Calculated properties

Task: estimate the r2SCAN+rVV10 result for Bi₂OSe₂ (#36).
Answer: maximum phonon frequency 483 1/cm, highest zone-center longitudinal optical phonon frequency 483 1/cm, phonon band centre 146 1/cm, θD (from mean phonon frequency) 280 K, widest gap in the phonon density of states 49 1/cm and zero-point energy 27.2 meV atom⁻¹

Q: What does r²SCAN give for Mg₂MoN₄Zn (#121)?
A: The maximum phonon frequency is 882 1/cm, the phonon band centre is 406 1/cm, the θD (from mean phonon frequency) is 779 K, the widest gap in the phonon density of states is 89 1/cm, the zero-point energy is 75.5 meV atom⁻¹ and the mass-specific isochoric heat capacity at 298 K is 0.539 J/(g K).

Task: estimate the r2SCAN+U result for KLiMnO2 (C2/m).
Answer: maximum phonon frequency 630 1/cm, highest zone-center longitudinal optical phonon frequency 617 1/cm, phonon band centre 298 1/cm, θD (from mean phonon frequency) 572 K, widest gap in the phonon density of states 7 1/cm and zero-point energy 55.5 meV atom⁻¹

Q: What does r²SCAN give for ordered Ga₀.₇₅Al₀.₂₅P (#215)?
A: The maximum phonon frequency is 465 1/cm, the highest zone-center longitudinal optical phonon frequency is 457 1/cm, the phonon band centre is 266 1/cm, the θD (from mean phonon frequency) is 509 K, the widest gap in the phonon density of states is 42 1/cm and the zero-point energy is 49.4 meV atom⁻¹.

Task: estimate the r2SCAN+rVV10 result for zincblende manganese(II) telluride.
Answer: maximum phonon frequency 218 1/cm, phonon band centre 128 1/cm, θD (from mean phonon frequency) 245 K, widest gap in the phonon density of states 54 1/cm, zero-point energy 23.7 meV atom⁻¹ and mass-specific isochoric heat capacity at 298 K 0.263 J/(g K)
Measurements on MnTe (hexagonal, P63/mmc) find a Debye temperature of 160 K.

Q: What does r2SCAN+U give for NiCrO₄·H₂O (#15)?
A: The maximum phonon frequency is 3338 1/cm, the highest zone-center longitudinal optical phonon frequency is 3338 1/cm, the phonon band centre is 700 1/cm, the θD (from mean phonon frequency) is 1342 K, the widest gap in the phonon density of states is 1617 1/cm and the zero-point energy is 130.1 meV atom⁻¹.

Q: What does r2SCAN+rVV10 give for MnPSe₃ (manganese phosphorus triselenide) (#148)?
A: The maximum phonon frequency is 485 1/cm, the phonon band centre is 185 1/cm, the θD (from mean phonon frequency) is 356 K, the widest gap in the phonon density of states is 125 1/cm, the zero-point energy is 34.5 meV atom⁻¹ and the mass-specific isochoric heat capacity at 298 K is 0.353 J/(g K).

Task: estimate the r2SCAN+U result for Ni(VO)₂(PO₄)₂·4H₂O (#87).
Answer: maximum phonon frequency 3613 1/cm, highest zone-center longitudinal optical phonon frequency 3613 1/cm, phonon band centre 838 1/cm, θD (from mean phonon frequency) 1609 K, widest gap in the phonon density of states 1829 1/cm and zero-point energy 155.9 meV atom⁻¹